Calculated properties

[PET-OMat-S (machine-learned potential)] CGeSi2 in P-4m2 (remark: doubtful: the cell and its end members may not have kept one structure): excess enthalpy over a mechanical mixture of F-43m SiGe and F-43m SiC = 405.9 meV atom⁻¹
[PET-MAD-S 1.6 (machine-learned potential)] C3GeSi4 in P-43m: excess enthalpy over a mechanical mixture of F-43m SiGe and F-43m SiC = 417.4 meV atom⁻¹